hexagonal Pt2Si3 (P63/mmc, No. 194), Ga_Si center (6-fold site), 1-in-24 replacement by GGA-PBEsol -> substitution energy -0.46 eV
orthorhombic CdSe (Pmmn, No. 59), P_Se center (site 1 of 2), 1-in-12 replacement by r²SCAN -> substitution energy 2.21 eV
rhombohedral Al (R-3m, No. 166), (10-11) slab, 12.2 Å thick film by SCAN+rVV10 (remark: doubtful: it includes the strain energy of another functional's geometry) -> surface energy 1.05 J/m² [measured: Al (Fm-3m): mean surface energy = 1.08 J/m² (polycrystal)]
tetragonal SnCd3Se4 (I-42m, No. 121) by r²SCAN -> calculated smallest direct gap 1.774 eV
monoclinic ordered TiNbGe3.5Si0.5 (C2, No. 5), neutral Ge_Nb center (next to 9 Ge and 1 Si), relative to the pure elements, supercell of 24 atoms by GGA-PBEsol -> defect formation energy 3.53 eV
orthorhombic ZnCa3 (Pnma, No. 62), (010) slab, 5.0 Å thick film by GGA-PBEsol -> surface energy 0.57 J/m²
monoclinic GaScO3 (C2/c, No. 15), (001) slab, 10.6 Å thick film by HISS -> calculated band gap 5.53 eV
tetragonal Zn3La2Ba (P4/mmm, No. 123), (110) slab, 8.0 Å thick film by optB88-vdW -> work function 1.84 eV